Computed values

AuHf₈Ti₁₅O₄₈ (#8); r²SCAN; ΔH_f -3.28 eV/atom